Computed values

* chalcopyrite BeSiN2 (I-42d), Be on Si's site: DD-RSH-CAM (−/2−) double acceptor level above the valence band 2.65 eV, (−/2−) double acceptor level below the conduction band 3.15 eV
* orthorhombic In2Se4Sr (Fddd, #70), Va_Se defect, 32h site at (0.0, 0.09, 0.5): DD-RSH-CAM (remark: further charges may be stable) (2+/0) transition level above the valence band 1.57 eV, (2+/0) transition level below the conduction band 1.45 eV, acceptor ionization energy (0/−) 2.84 eV, (0/−) acceptor level below the conduction band 0.18 eV
* tetragonal Ba3Sn2 (P4_32_12, #96), Ga_Sn defect: HSE06 (+/0) donor level above the valence band 0.23 eV, donor ionization energy (+/0) 0.52 eV, acceptor ionization energy (0/−) 0.38 eV, (0/−) acceptor level below the conduction band 0.37 eV
* (0 0 1)-oriented orthorhombic MgSnSr surface (Pnma, #62), outermost layer Sr, subsurface Sn: r2SCAN direction-averaged surface stress (tensile positive) 0.4 N/m
* Mn3(PO4)2 (P21/c), (011) surface, ending in half a plane of O over Mn, half a plane of O and P: r2SCAN+U theoretical E_gap at the surface 3.54 eV
* 4H-silicon carbide, Va_Si–Va_Si center: HSE06 (remark: v_Si–v_Si(0) can rearrange into a lower defect; another spin is within 0.1 eV) total magnetisation (charge state 0) 2 μ_B
* NASICON-type calcium zirconium phosphate, Va_O^× defect, 18f (0.04, 0.21, 0.69), under oxygen-rich growth conditions: r2SCAN formation energy 4.86 eV
* CaF2 (Fm-3m), O on F's site next to a vacancy of F: HSE06 (remark: the host may rearrange around O_F–v_F(+2)) total magnetisation (charge state +2) 0 μ_B
* orthorhombic LiRbS3Th (Cmcm, #63), Va_Li migration, ion charge: 1, path: the easiest: HSE06 on a learned potential's paths activation barrier for hopping 1.49 eV
* orthorhombic gallium vanadate (Cmcm, #63), vanadium on the gallium site: HSE06 (2+/+) double donor level above the valence band 0.64 eV, (2+/+) double donor level below the conduction band 4.12 eV, (+/0) donor level above the valence band 2.19 eV, donor ionization energy (+/0) 2.58 eV, acceptor ionization energy (0/−) 4.00 eV, (0/−) acceptor level below the conduction band 0.76 eV
* Mg4Nb2O9 (P-3c1), F on O's site, site 6f at 0.29 0 0.25: r2SCAN with HSE06 band edges E_ZPL (hole capture, initial charge 0) 4.28 eV, relaxation energy for hole capture in charge state 0 1.00 eV, mean energy of the phonons coupled to hole capture by a centre of charge 0 81 meV, S (Huang–Rhys, lower bound) for h⁺ capture at q = 0 12.4, crossing-point barrier for nonradiative multiphonon hole capture by the center in charge state 0 2.69 eV, emission peak energy for radiative hole capture in charge state 0 3.28 eV
* (0 1 0)-oriented orthorhombic Al2CuF2O7Si2 surface (Pnma, #62), outermost layer F, subsurface Al, from the bulk band edges: HSE06 EA 6.19 eV